Computed values

trigonal PtTeSe (space group P3m1) was studied in vdW-DF3-opt2, where its density equals 9.88 g/cm³, its energy above competing phases equals 7 meV/atom and its states at Fermi level equals 0.36 per eV per atom.
β-BiFeO3 (space group Pnma) was studied in r2SCAN+U, where its density equals 8.64 g/cm³ and its energy above competing phases equals 23 meV/atom. In experiments on BiFeO3 (rhombohedral R3c), the density is 8.33 g/cm³ (powder, X-ray density, XRD Rietveld).
Li2CuH4 (space group I4/mmm) was studied in DFT (r2SCAN), where its magnetic moment equals 0.0 μB per atom.
Within r2SCAN+rVV10, a (211)-oriented surface of tetragonal Al2BiAs (aluminum bismuth arsenide) (space group I-42d) is found to have a surface energy of 0.8 J/m².
monoclinic Re2B (rhenium boride) (space group C2/m) was studied in a learned potential, on a structure that the potential relaxed and DFT didn't, where its volume by a learned potential, on a structure that it relaxed and DFT didn't equals 11.52 Å³ per atom, its formation energy by a learned potential, on a structure that it relaxed and DFT didn't equals -0.192 eV per atom and its energy above rivals by a learned potential, on a structure that it relaxed and DFT didn't equals 39 meV per atom.
Cs2NaNiPd2RhTe6 (space group C2/m) was studied in r2SCAN+rVV10, where its density equals 6.16 g/cm³, its energy above competing phases equals 33 meV/atom and its cohesive energy equals 3.55 eV/atom.
Within DFT (r2SCAN), rhombohedral manganese carbodiimide (space group R-3m) is found to have a magnetic moment of 0.0 μB per atom.
rhombohedral Bi4Sn3Te4 (bismuth tin telluride) (space group R-3m) was studied in r2SCAN+rVV10, where its formation energy equals -0.2 eV per atom.
A (01-12)-oriented surface of rhombohedral IrAlSi6 (iridium aluminum silicide) (space group R-3m) was studied in DFT (r2SCAN), where its surface energy equals 1.4 J/m².
cubic Co3NiSi8 (cobalt nickel silicide) (space group Pm-3m) was studied in r2SCAN with the coupling to phonons, where its Sommerfeld coefficient γ in r2SCAN, with any correction for spin-orbit coupling equals 8.70 mJ/(mol K²).
Within DFT (r2SCAN), a (100)-oriented monoclinic hafnium tungstate surface (space group C2/c) is found to have a surface energy of 0.2 J/m².
monoclinic BaMg2BiSb (barium magnesium bismuth antimonide) (space group P2/m) was studied in PBEsol, with HSE06's band energies, where its acoustic phonons' share of the electrons' resistance, to the nearest 5% equals 5 %, its momentum relaxation time of electrons equals 25 fs, its electron mobility from full matrix elements, along the best axis equals 160 cm²/(V s), its size of the Seebeck coefficient with 10¹⁸ electrons per cm³, by that model equals 430 μV/K, its electrons' density-of-states mass on HSE06's bands equals 0.57 mₑ and its weighted electron mobility, the mobility times the density-of-states mass to the power 3/2 equals 47 cm²/(V s).
Ta3W2B12 (space group Immm) was studied in DFT (r2SCAN), where its magnetic moment equals 0.0 μB per atom.
Within Kwant, on bands from HSE06 with spin-orbit coupling, orthorhombic ordered In1.5Al0.5Ge0.5Si0.5As2 (space group Pmn21) is found to have a peak forward tunnelling current of 5.6 log₁₀ of A/cm², a tunnelling resistance at zero bias of -6.8 log₁₀ of Ω cm² and a tunnelling current at a reverse bias of 0.3 V of 6.5 log₁₀ of A/cm².
trigonal RbCoMn2O6 (rubidium cobalt manganese oxide) (space group P-31m) (temperature: 300) was studied in r2SCAN+U (remark: without scattering by spins), where its lattice thermal conductivity in its best direction at 300 K by the Boltzmann equation in r2SCAN+U equals 38.48 W/(m K), its mean lattice thermal conductivity with one isotope of each element at 300 K by the Boltzmann equation in r2SCAN+U equals 26.23 W/(m K), its lattice thermal conductivity along a at 300 K by the Boltzmann equation in r2SCAN+U equals 38.48 W/(m K), its lattice thermal conductivity along b at 300 K by the Boltzmann equation in r2SCAN+U equals 38.48 W/(m K) and its lattice thermal conductivity along c at 300 K by the Boltzmann equation in r2SCAN+U equals 1.58 W/(m K).
Na8CdPdSc4O12 (space group P-1) was studied in r2SCAN+rVV10, where its formation energy equals -2.4 eV per atom.